HSE06 on r²SCAN geometries predicts that an H atom (neighbours In at 1.85 Å (which has 4 O), In at 2.09 Å (5 O); nearest O at 2.94 and 2.97 Å) at an O vacancy holding two H (charge 0; as two H on metals; the missing O was bonded to 4 In; nearest metals In at 1.9 Å, In at 2.4 Å, In at 2.6 Å, In at 3.5 Å and In at 3.6 Å) in non-crystalline In–Ga–Zn oxide with [In]:[Ga]:[Zn] = 2:1:1 (remark: such values missed their lab check, which had only other elements; a learned potential made the glass; includes a lasting rearrangement of the glass) has a ²H quadrupole coupling constant C_Q of 0.054 MHz and a quadrupolar asymmetry parameter η_Q of 0.15.

r²SCAN on r²SCAN+rVV10 geometries predicts that a free-standing (111) slab of polar orthorhombic (Pca21) Hf0.5Zr0.5O2 with 2 cation layers (P_s along c, interleaved Hf and Zr atomic layers, double-sided H2O adsorption, 4 per side per 45 Å² cell) (remark: not checked against measurements; some molecules are loosely bound and turn easily; sensitive to the arrangement of H) has a vacuum level of the positively polarized surface relative to the negatively polarized surface of -0.31 eV.

PBEsol + non-self-consistent spin-orbit coupling on rescaled r²SCAN geometries gives a self-supporting film (orientation (110), thickness 1.12 nm) of Mo [Im-3m] (5 atomic layers thick, [1-1-1] transport direction, T = 300 K) (remark: not checked against measurements) a G_ball/W (ΔE_F = -0.2 eV) of 18.9 G₀/nm, a G_ball/W (ΔE_F = -0.1 eV) of 19.1 G₀/nm, a G_ball/W (ΔE_F = +0.1 eV) of 22.5 G₀/nm and a G_ball/W (ΔE_F = +0.2 eV) of 25.3 G₀/nm.

B2GP-PLYP-D3(BJ)//ωB97X-D3(BJ) gives the gas-phase dissociative electron attachment e⁻ + ZrMe3 → ZrMe2⁻ + CH3 (remark: not checked against measurements; spin-contaminated) a reaction threshold energy from thermochemistry at 0 K of 2.54 eV.

r²SCAN+rVV10//rev-vdW-DF2 predicts that the reaction SiF* + H* → HF* + Si* on Si-terminated MnP-type RhSi(011) (axes b < a < c) (remark: not checked against measurements) has an energy of reaction with all species adsorbed separately of 1.43 eV.

scalar-relativistic PBE0 gives the isolated neutral Fe–Kr diatomic system (lowest-lying state found, central collision (b = 0), energy in the centre-of-mass frame) (remark: not checked against measurements) a minimum internuclear distance at a collision energy of 1 eV of 2.247 Å, a minimum internuclear distance at a collision energy of 3 eV of 1.908 Å, a minimum internuclear distance at a collision energy of 10 eV of 1.589 Å, a minimum internuclear distance at a collision energy of 30 eV of 1.311 Å, a minimum internuclear distance at a collision energy of 100 eV of 1.028 Å and a minimum internuclear distance at a collision energy of 300 eV of 0.801 Å.

ωB97X-D3(BJ) predicts that gaseous MoCl3(NH2)⁻ (quartet, anion of: amidotrichloromolybdenum) has a stockholder (Hirshfeld) charge on Mo of 0.43 e, a lowest Cl Hirshfeld atomic charge of -0.43 e, a most positive chlorine Hirshfeld atomic charge of -0.38 e, a Hirshfeld charge on the NH2 ligand of -0.20 e, a spin population (Hirshfeld) of the molybdenum atom of 2.57 and a lowest Hirshfeld spin population on a single Cl atom of 0.10.

scalar-relativistic r²SCAN gives an isolated pair of neutral V and Cd atoms (lowest electronic state found, spin-unrestricted) a ⟨S^2⟩ at 0.6 Å separation of 0.77, a ⟨S^2⟩ at 0.7 Å separation of 3.77, a ⟨S^2⟩ at 0.8 Å separation of 3.78, a ⟨S^2⟩ at 0.9 Å separation of 3.78, a ⟨S^2⟩ at 1 Å separation of 3.78 and a ⟨S^2⟩ at 1.1 Å separation of 3.78.